Simulation summary

Task: estimate the r2SCAN+rVV10 result for an I atom (in H2ISi; bonded to Si; accepting 2 H bonds from O) of reacted SiH2I2 (split into H2ISi (on O) and I (on Ti)) on hydroxylated anatase TiO2(001), with 4.7 terminal OH per nm² (coverage 0.78 per nm²) (remark: the real surface's full reconstruction is left out; other products may be lower).
Answer: length of the I–Si bond 2.54 Å, shortest H-bond length H···A (accepted from O) 2.63 Å and Δz above the uppermost heavy atom of the adsorbate-free surface 2.4 Å